AlB2N3(100) (I-4m2, No. 119), slab thickness = 6.8 Å by DFT-PBE => ionization potential (IP) 5.41 eV
silica (SiO2) (P-1, No. 2), neutral native O interstitial (O_i), 36 atoms/cell by DFT-PBEsol => maximum atomic displacement in the host lattice 0.651 Å
ZrPI (P3m1), sheet, 2 layers by hybrid DFT (HSE06) => computed minimum direct energy gap 1.363 eV
InAl2BSb4 (R3m), Si substituting for B, 1 in 4 by DFT (LDA) => unit-cell parameter a 4.275 Å, unit cell dimension c 41.73 Å, average distance from the impurity site to the 4 nearest atoms 2.734 Å, change in average atomic volume 2.280 %
rock-salt lithium hydride(001), slab thickness = 10.1 Å by DFT (r2SCAN) => surface energy per unit area 0.38 J/m^2
FeS (P4/nmm), sheet, 2 layers by rev-vdW-DF2 (remark: doubtful) => average nearest-neighbor distance 2.165 Å, thickness excluding van der Waals radii 7.475 Å, average layer spacing d_avg 5.013 Å
MgPbSeTe (R3m, No. 160), Al at the Pb position (Al_Pb), 1 in every 7 substituted by DFT (LDA) (remark: doubtful: it includes the strain energy of another functional's geometry) => ΔE_sub 0.66 eV
fcc iridium(110), slab thickness = 8.2 Å by SevenNet-0 (machine-learned potential) => surface energy per unit area 2.98 J/m^2
CuAl2-type FeZr2, Cu at the Fe position (Cu_Fe), 1 in every 8 substituted by DFT (r2SCAN) => D(E) averaged from about 0.4 eV below to about 0.4 eV above EF 0.941 states/eV per atom
Nb4P4SeS3 (C2) by DFT-PBEsol => enthalpy of formation -0.92 eV atom⁻¹
Al2Mo (P4/mmm, No. 123) by DFT-PBE => unit-cell parameter a 4.564 Å, unit cell dimension c 2.760 Å
CHfNZr (R3m, No. 160), neutral N vacancy (V_N), 28 atoms/cell by DFT-PBE => D(E) averaged from about 0.4 eV below to about 0.4 eV above EF 0.238 states/eV per atom
PbS2Sn(110) (P4/mmm, No. 123), slab thickness = 8.7 Å by DFT-PBEsol => ionization potential (IP) 3.83 eV
AsIn2P (Pmm2, No. 25), neutral In vacancy (V_In) (site 1 of 6), 24 atoms/cell by DFT-PBEsol => average outward relaxation of the first-neighbor shell around the defect -0.290 Å, maximum atomic displacement in the host lattice 0.405 Å
Ga3InSe4 (Cm, No. 8), isolated sheet, 2L by PBE+D3 (remark: doubtful) => ionization potential (IP) 5.59 eV
GeN8Si5 (I-4, No. 82), neutral Si vacancy (V_Si) (site 1 of 2), relative to the pure elements, supercell of 28 atoms by PET-OMat-S+D3(BJ) (machine-learned potential) => defect formation enthalpy ΔHf 10.51 eV
Ge2N2O (Cmc2_1, No. 36) by MACE-MPA-0 (machine-learned potential) => highest zone-center phonon frequency of the computed cell 782.5 cm^-1
Ge4O12SnTi (C2, No. 5) by vdW-DF-C09 => directionally averaged hole effective mass (harmonic mean) 2.241 m_0, TiGe2O6–SnGe2O6 mixing energy (C2/c endmembers as reference) 2.935 meV atom⁻¹
tetragonal TlInTe2 (I4/mcm), Pb substituting for Tl, 1 in 8 by DFT-PBE => unit-cell parameter a 8.624 Å, unit cell dimension c 7.308 Å, average distance from the impurity site to the 10 nearest atoms 3.607 Å, change in average atomic volume -1.763 %
AgSi4 (Fmmm, No. 69) by MACE-MPA-0 (machine-learned potential) (remark: doubtful: it relaxed to a cell whose proportions differ from the given one's by over 8%) => average volume per atom 18.0 Å³ per atom
GeSi3Sn2(100) (Imm2, No. 44), 8.2 Å thick hydrogen-passivated film by HSE06@PBE => computed minimum direct energy gap 1.508 eV
O6Pb2TaY (Amm2, No. 38) by DFT (r2SCAN) => electron band mass 0.45 m_0
rock-salt niobium monocarbide, neutral C vacancy (V_C), supercell of 54 atoms, under niobium-rich conditions by DFT-PBEsol => defect formation enthalpy ΔHf -1.20 eV
B20 manganese monosilicide(001), slab thickness = 6.7 Å by DFT (LDA) => vacuum work function 4.40 eV